DFT results

one O2 molecule on free-standing monolayer 1H-MoS2 with one Mo vacancy, at the equilibrium physisorption geometry by r2SCAN+rVV10 (remark: the molecule can also react with the sheet) → distance of its centre of mass from the sheet's mid-plane 4.62 Å, lateral distance of its centre of mass from the defect's centre 0.62 Å, acute angle between the molecule's axis and the sheet's normal 90 degrees, Bader charge of the molecule -0.01 e, shortest distance from the molecule's O to the sheet's S 3.47 Å, O-O bond length in the molecule 1.223 Å